Calculated properties

When Fe<sub>7</sub>Pt<sub>8</sub>Ni in Cmmm (ε<sub>biax</sub> = -2% in the (001) plane) is calculated with DFT-PBEsol, the lattice parameter along the a axis is 10.53 Å, the b is 14.50 Å, the c is 2.723 Å, the density ρ is 16.06 g/cm^3, the mean nearest-neighbour distance is 2.617 Å and the smallest first-neighbour distance of platinum is 2.613 Å. When ZnS in P3m1 (-1% biaxial strain in the (0001) plane) is calculated with DFT-PBEsol, the calculated energy gap is 2.12 eV. Experimentally, unstrained ZnS (phase not stated) has a band gap of 3.66 eV (direct, bulk). When Ca6P3Br2Cl in P31m is calculated with PET-OMAD-S (machine-learned potential), the wavenumber of the lowest-lying optical phonon at the Brillouin zone centre (negative if imaginary) is 71.05 cm^-1. We ran DFT-PBE on YIn<sub>2</sub>N<sub>3</sub> in P-3m1 and found that its V/N is 13.6 Å^3/atom. We ran DFT-PBEsol on HfZrW<sub>2</sub>O<sub>8</sub> in C222 and found that its density ρ is 8.484 g/cm^3, its mean nearest-neighbour distance is 2.004 Å, its lattice parameter along the a axis is 5.670 Å, its b is 9.304 Å, its c is 5.679 Å and its average of the 6 shortest interatomic distances from the W site is 2.026 Å. We ran DFT-r2SCAN on NaNb<sub>4</sub>O<sub>5</sub>F in P4/mmm (ε<sub>biax</sub> = +1% in the (001) plane) and found that its V/N is 13.1 Å^3/atom. We ran GW (G0W0 from PBE) on TiSiO4 in Cmmm (on the lattice of SnSiO4) and found that its calculated energy gap is 2.64 eV. When BaHf2O6Sr in P4/mmm, tetragonal ((110) biaxial strain, ε_∥ = +1.6%, ε_⊥ = 0) is calculated with RPBE, the calculated energy gap is 3.51 eV.